DFT results

compound, system, theory, remark, segregation energy relative to a substitutional site in bulk WSi2 (negative = favorable segregation) [eV]
B substituted for Si at the (211) twin boundary of C11b-type WSi2, "Si-site substitution, d = 2.5 Å from the GB plane, GB area per solute 0.85 nm²", r²SCAN, not checked against measurements, 0.04